DFT results

formula & space group & system & theory & remark & result \\
\hline
Ca2MnO3Br & P4/nmm & - & r²SCAN+D3(BJ) & not the ground state & enthalpy of formation -2.74 eV per atom \\
CuAg$_{2}$AsSe$_{4}$ & Fmm2, orthorhombic & - & DFT (LDA) & doubtful: it includes the strain energy of another functional's geometry & energy per atom referenced to the I$\bar{4}$ atomic arrangement 22.65 meV/atom \\
EuAg2Si2 & I4/mmm & +0.8% biaxial strain in the (110) plane & DFT-PBEsol & - & magnetization M 1.35 μB per atom \\
MoV$_{3}$Ge$_{8}$ & Immm, orthorhombic & - & DFT-r2SCAN & - & unit-cell edge length a 4.634 angstrom; b-axis lattice constant 8.178 angstrom; c-axis length 9.261 angstrom; volumetric mass density 7.853 g/cm^3; ⟨d$_{NN}$⟩ 2.642 angstrom \\
SnAu$_{5}$Sb & P4/mmm, tetragonal & - & DFT (LDA) & - & D(E) averaged from about 0.2 eV below to about 0.2 eV above E$_{F}$ 0.423 states/eV per atom \\
Zn$_{2}$Ag$_{3}$F$_{7}$ & I4/mmm, tetragonal & under 16 GPa pressure & DFT-r2SCAN & - & unit-cell edge length a 3.818 angstrom; c-axis length 19.11 angstrom; volumetric mass density 7.003 g/cm^3; ⟨d$_{NN}$⟩ 2.024 angstrom \\
Pd$_{2}$Co$_{3}$ & P4/mmm, tetragonal & cell parameters taken from Co$_{3}$Ni$_{2}$ & DFT-r2SCAN & - & ⟨d$_{NN}$⟩ 2.415 angstrom; ⟨d⟩ from the Pd site to its 12 NNs 2.498 angstrom \\
GaMnMoC & P$\bar{3}$m1, trigonal & - & DFT-r2SCAN & - & D(E) averaged from about 0.2 eV below to about 0.2 eV above E$_{F}$ 0.363 states/eV per atom; spin polarization around the Fermi energy -28.05 %; arithmetic mean of the Voigt and Reuss shear moduli 99.09 GPa; Hill-averaged Young's modulus 249.1 GPa; single-crystal elastic constant C11 280.5 GPa; single-crystal elastic constant C12 69.90 GPa \\
Pt$_{5}$GeP & P4/mmm, tetragonal & - & GAM & - & single-crystal elastic constant C33 296.5 GPa; single-crystal elastic constant C44 55.09 GPa; VRH Poisson's ratio 0.341; longitudinal sound speed in the polycrystalline material 4.125 km/s; transverse elastic wave velocity in the polycrystal 2.026 km/s; Debye temperature from elastic wave velocities 273.0 K \\
stannite-type CuMn2InSe4 & I-42m & -1% uniaxial strain along [110] & PBEsol+DMFT & - & largest lasting magnetic moment of any d shell in the paramagnetic regime 4.807 μB; maximum instantaneous local moment of a d shell 4.828 μB \\
NiPdPt$_{2}$Co$_{2}$ & P4mm, tetragonal & +0.75% isotropic strain within the (001) plane & EAM (force field) & - & mean atomic volume 12.9 Å³ per atom \\
Sn$_{2}$In$_{3}$Ni$_{4}$Sb & P3m1, trigonal & - & WC & - & computed bandgap energy 0.00 eV \\